Simulation summary

With optB88-vdW, we obtain for Ga3InNP2As [Pmm2] (remark: doubtful: it includes the strain energy of another functional's geometry) a ΔE_mix vs. Pmm2 In4NP2As and Pmm2 Ga4NP2As of -24.73 meV/atom.